DFT results

post-perovskite magnesium metagermanate, C in an interstitial position; the study of a defect (r²SCAN, against HSE06's band edges); formation energy of the defect with the Fermi level at mid-gap, under growth conditions that favour it 4.11 eV
orthorhombic SnTi3; r2SCAN; mean atomic volume 18 Å^3/atom
AlMnY (space group No. 74); r2SCAN; volumetric mass density 4.69 g/cm^3; decomposition energy (negative if stable) -14 meV per atom; cohesive energy 4.04 eV atom⁻¹; DOS at the Fermi level 0.80 per eV per atom
chalcopyrite zinc germanium arsenide, (211) surface plane; r²SCAN+rVV10; γ_surf 0.9 J/m^2